Mg6AuZn [C2/m], Cd substituting for Au, 1 in 4
functional: MS-B86bl
density of states within about 0.4 eV of the Fermi energy: 0.340 states/eV per atom